formula  space group  system  method  remark  result
Mo(110) slab with a p(2×1) array of O adatoms in threefold-coordinated hollows (½ monolayer)  -  C atom (bonded to 3 H and Al; one of 2 alike) of intact adsorbed AlMe3, θ = 0.89 nm⁻²  RPBE ΔSCF on r2SCAN+rVV10 geometries  not checked against measurements; at best metastable, as a reacted form is lower  C 1s core-level shift with respect to C bound to 3 H and Al in gaseous TMA, after addition of the adsorbate-free surface work function -1.38 eV
Ir (iridium)  Fm-3m  [110] compression with full transverse and shear relaxation  r²SCAN  past the first instability in r2SCAN  relative volume change at 12% compressive strain -6.0 %; relative volume change at 14% compressive strain -6.4 %; relative volume change at 16% compressive strain -6.3 %; relative volume change at 17.4% compressive strain -4.9 %; relative volume change at 18% compressive strain -3.7 %; relative volume change at 18.5% compressive strain -1.4 %
unimolecular decomposition of the isolated Si(SiH3)Cl2 cation to SiCl2 + SiH3⁺  -  -  ωB97M-V//ωB97X-D3(BJ)  not checked against measurements  ΔE of dissociation at 0 K 2.23 eV
vacancy-containing ZrO2, antipolar o-phase (Pbca), 4.69% of O lattice sites unoccupied without compensation  -  no external stress, supercell composition Zr32O61  r2SCAN+rVV10  not checked against measurements  total energy difference with respect to the polar Pca2_1 polymorph -17.7 meV per formula unit